* Cs2LaLuS4 (P-3m1), neutral O interstitial, 32-atom cell: BEEF-vdW calculated largest energy gap near the Fermi level 2.419 eV, calculated gap between the highest occupied and lowest unoccupied levels 2.419 eV